r2SCAN meta-GGA gives a (001) slab of Na₂Be₂O₃ in P2₁/c (4.9 Å thick layer) an average nearest-neighbor distance of 1.761 Å, a film thickness (nucleus to nucleus) of 4.080 Å and a minimum interatomic distance of 1.526 Å.

DFT-LDA gives In4AsPO10 in P1 an enthalpy of formation of -1.9 eV per atom.

MS2 gives a neutral tellurium antisite on the gold site in AuGaGeTe₄ in I-4 (35-atom supercell, elemental reference states) (remark: doubtful: it includes the strain energy of another functional's geometry) an E_form of 1.5 eV.

DFT (PBEsol) predicts that Zr substituting for Lu (next to 6 S) in LuSF in R-3m (25% Zr) (remark: doubtful) has a total spin magnetic moment of the cell of 0.265 Bohr magnetons and a largest local magnetic moment (spin contribution) of 0.146 Bohr magnetons.

DFT (PBEsol) predicts that LaLuZr2O7 in Imma has an atomic volume of 13 Å3/atom.

SevenNet-0 (machine-learned potential) predicts that Ba₄Cl₅F₃ in Pm (remark: doubtful: the cell and its end members may not have kept one structure) has a BaF₂–BaCl₂ mixing energy (Pnma endmembers as reference) of 13.31 meV per atom.

DFT (PBE) predicts that Si3Ge in P-4m2 has a Hill-averaged shear modulus GH of 59.95 GPa, an aggregate Young's modulus Y (VRH) of 144.5 GPa, an alloy formation energy referenced to the Fd-3m phases of silicon and germanium of 23.77 meV per atom, a Voigt-Reuss-Hill Poisson ratio ν_VRH of 0.205, a polycrystalline longitudinal sound velocity of 7.252 km/s and a speed of sound (shear waves, polycrystal) of 4.418 km/s.

r2SCAN meta-GGA predicts that the (11-20) surface of MgZnSe2 in P3m1 (10.4 Å film) has a calculated minimum direct band gap of 2.861 eV.

RPBE predicts that a sulfur-on-bromine substitution in Tl₃ClBr₂ in P-6m2 (1/8 substitution) (remark: doubtful: the moment doesn't fit the electron count, so bands are partly filled on this k-mesh) has a total spin magnetic moment of the cell of 0.662 Bohr magnetons and a largest local magnetic moment (spin contribution) of 0.253 Bohr magnetons.

DFT (PBE) predicts that BaPbSSe in R3m (remark: without LO-TO splitting) has an ω_max(Γ) of 188 cm^-1.

DFT (PBE) predicts that a (001) slab of CuAuSn (about 13 Å thick, with lead in place of the outermost tin) has a density of electronic states g(E) within roughly 0.2 eV on either side of the Fermi level of 0.424 states/eV per atom.

DFT-LDA gives an atomically thin sheet of InGaSeTe in R3m (1-layer) (remark: doubtful) an IP of 5.6 eV.